Simulation summary

Formula & Symmetry & System & Theory & Remark & Result \\
\hline
dissociation of adsorbed WO$_{2}$Cl$_{2}$ into adsorbed WO$_{2}$Cl and Cl on W-covered, Si-terminated tetragonal WSi$_{2}$(112) (18.5 W nm⁻²) & - & A = 1.24 nm² & rev-vdW-DF2 & this method missed its lab check on clean surfaces' barriers; the surface itself rearranges; an adsorbed state may be short-lived; it may split as it lands; the layer is metastable & E$_{a}$ from the adsorbed reactant 0.34 eV \\
reaction Ir(C2H4)2(Cp)* → Ir(cyclo[CCHCHCHCH])(C2H4)2* + H* on Ir(111) precovered with 5.0 O per nm² & - & A = 1.61 nm² & harmonic transition-state theory on rev-vdW-DF2 & this method missed its lab check on clean surfaces' barriers; the barrier may be too low, as DFT didn't follow the whole path; no saddle, as the path falls straight to the products; may be too fast, as any rise to the separated fragments isn't counted & log10(k$_{f}$/s⁻¹) at 200 °C 12.0; log10(k$_{f}$/s⁻¹) at 300 °C 12.0; log10(k$_{f}$/s⁻¹) at 400 °C 12.1 \\
amorphous SiO2 with one OH group to six Si (modelled as Si36O75H6) & - & reaction Si-O + H2S → Si-SH + H-O of one molecule with one Si-O bond, at one 1.63 Å bond picked for a low transition state, with the attacked Si bonded to 4 O, and the leaving O to 2 Si at an angle of 136° to the bond, in the product & r2SCAN+rVV10 & the glass is a bond-switching model & Si···O separation of the attacked centre and the leaving atom 2.41 Å; internuclear distance r between the attacked silicon and the sulfur of the attacking molecule 2.11 Å; d(S_molecule–H_transferred) 3.10 Å; distance d(O–H) between the leaving and transferred atoms 0.97 Å \\
Ir in place of one Co atom 0.1 Å below the Co/Si-terminated CoSi(100) surface & - & - & rev-vdW-DF2 & - & Ir z-coordinate relative to the top atoms of the clean slab (positive towards vacuum) 0.09 Å; Ir offset from the lattice site 0.15 Å; shortest Ir–Si distance 2.38 Å; shortest Ir–Co distance 2.74 Å; Bader charge of the iridium atom -1.41 e; maximum displacement of the host atoms 0.10 Å \\
Ga-Lu co-doped wurtzite AlN with 8.33% Ga and 8.33% Lu on the cation sites & - & σ = 0, Al$_{40}$Ga$_{4}$Lu$_{4}$N$_{48}$ SQS (one configuration), homogeneous P reversal, wurtzite → h-BN-like → inverted wurtzite & r2SCAN+rVV10 & this method missed its lab check; real films switch at far lower fields & intrinsic coercive field from max. dE/dP along the path, forward switching 30.1 MV/cm; E$_{c}$ (intrinsic, max. path slope, backward) 30.6 MV/cm \\
gaseous WO2(NEt2)2⁺ & - & doublet, cation of: bis(diethylamido)dioxotungsten & ωB97X-D3(BJ) & - & zero-point vibrational energy 7.790 eV \\
one Pt adatom on free-standing monolayer 1H-MoS$_{2}$ with two S vacancies, one per face at the closest possible separation, under 4% biaxial tensile strain & - & adsorption configuration, supercell of 79 atoms excluding the adatom & HSE06+rVV10 on r2SCAN+rVV10 geometries & - & highest occupied molecular orbital (HOMO) energy with respect to the vacuum on the atom's side of the sheet -6.05 eV; LUMO energy relative to the vacuum level on the atom's side -5.05 eV \\
ScF$_{3}$ (bulk) & Pm-3m & etch reaction ScF3(s) + 2 THF(g) → ScF3(THF)2(g) & HSE06-D3(BJ)//r2SCAN+rVV10 & only r2SCAN+rVV10 has a lab check's verdict & ΔE$_{overall}$ per atom removed 1.35 eV \\
H adatom on Rh(211) precovered with 2.8 CH$_{2}$CHCH$_{2}$ per nm² & - & A = 1.07 nm² & rev-vdW-DF2 & - & nearest surface Rh distance from adsorbate H 1.84 Å \\
2H-aluminum nitride & - & Hf$_{Al}$–Si$_{Al}$, charge +1, spin 1/2, about C1 symmetry, nucleus: N with 1 Si at 1.73 Å, 2 Al at 1.92 to 1.94 Å and 1 Hf at 2.13 Å, 2.13 Å from the atom with the most spin & r2SCAN on HSE06 geometries & sensitive to the k-mesh & ¹⁴N quadrupole coupling constant e²qQ/h -1.08 MHz; atomic spin population (Voronoi partitioning) 0.062 electrons \\
Ti interstitial in a-Al$_{2}$O$_{3}$ & - & averaged over the lowest-energy site in each cell & r2SCAN & not checked against measurements; a learned potential made the glass; charge or spin leaves the guest in some cells & (2+/1+) defect level above the top of the valence band 3.42 eV; (1+/0) defect level above the top of the valence band 3.92 eV \\
ordered Hf$_{0.5}$Zr$_{0.5}$O$_{2}$ & #7 & Sc$_{Hf}$–Y$_{Hf}$, ordered alloy, lowest-energy configuration for each charge state & HSE06 & not checked against measurements & V$_{rel}$ (q = 0) 12.2 Å^3; strain derivative of the formation energy in charge state 0 under tensile biaxial strain in the (001) plane -166 meV/%; slope of defect formation energy vs. axial tensile strain, uniaxial stress in the [100] direction, q = 0 -7 meV/% \\
parallel bilayer of CdI2 with its upper layer shifted 7/12 of the cell's long diagonal from AbC CaB stacking & - & ABC notation read from the bottom, anion planes capitalized, AbC AbC reached at 1/3 & r2SCAN+rVV10 & not checked against measurements & ΔE relative to AbC AbC stacking 10.32 meV per unit cell; distance from the top atomic plane of the lower layer to the bottom atomic plane of the upper layer 3.587 Å \\
a-In-Zn-O (cation ratio In:Zn = 2:1) & - & O atom (bonded to 3 In and 1 Zn; 2.52 Å from the defect) at an O vacancy holding one H (charge +1; as H on metal; the missing O was bonded to 3 In and 1 Zn; nearest metals In at 2.0 Å, Zn at 2.2 Å, In at 2.2 Å, In at 2.7 Å and Zn at 3.3 Å) & r2SCAN & such values missed their lab check; a learned potential made the glass & ¹⁷O quadrupolar coupling constant C_Q 5.33 MHz; EFG asymmetry parameter η 0.40 \\
6L MoS$_{2}$ with AbA-BcB-CaC-AbA-CaC-AbA stacking & - & registry given bottom first, anions in caps & rev-vdW-DF2 & not checked against measurements & VBM energy with the top-side vacuum level set to zero -5.555 eV; conduction band edge E$_{c}$ relative to the vacuum level on the upper side -4.668 eV \\
fluorinated beta-Ga$_{2}$O$_{3}$(010), 11.6 F/nm² & - & ligand transfer F* + PCl3 → Cl* + PFCl2, which hands Cl to a top Ga atom (originally bonded to 3 F and 2 O), cell area 1.37 nm² & r2SCAN+rVV10 & not checked against measurements; the surface is metastable, as it has a lower form & pre-reaction adsorption energy, negative for a bound state -0.86 eV; net reaction energy including product desorption, relative to the separated reactants -0.54 eV; energy change from the separated reactants to the products as adsorbed, desorption not included -1.16 eV; ΔE$_{des}$ of the gaseous product 0.63 eV; reaction energy ΔE = E(separated products) − E(separated reactants), lowest-energy surface structure found -0.69 eV \\